Computed values

With LDA, we obtain for a 2D sheet of Nb2RhS6 (space group C2/m) (1 monolayer) a density of states within about 0.2 eV of the Fermi level of 0.329 states/eV per atom.
With r²SCAN+SOC, we obtain for the (100) surface of Y5InTe4 (space group I4/m) (9.6 Å film) a density of states within about 0.2 eV of the Fermi level of 0.491 states/eV per atom.
Calculations on a 2D sheet of VOF3 (space group Cmc2_1) (1 monolayer) with rVV10 yield a cleavage energy of 0.3 J/m².
With HSE06, we obtain for a 2D sheet of TiSn3S2Se6 an ionization potential of 6.5 eV.